Simulation summary

1. CoFe2TcO6 (cobalt iron technetium oxide) (R3, rhombohedral): r2SCAN+U magnetic moment 0.0 μB per atom
2. CaGdReO6 (calcium gadolinium rhenium oxide) (C222, orthorhombic): r²SCAN volume 14 Å³ per atom